First-principles data

* a-InGaZnO4 obtained at a quenching rate of 3 K ps⁻¹, 13 O atoms (those within 4 Å of the defect) at an O vacancy (charge 0; the missing O was bonded to 2 In and 1 Zn; nearest metals Zn at 1.6 Å, In at 1.9 Å, In at 1.9 Å, Ga at 3.3 Å and Zn at 3.6 Å): r2SCAN (remark: not checked against measurements; a learned potential made the glass) mean initial-state O 1s binding-energy shift (relative to the same atoms without the defect) 0.03 eV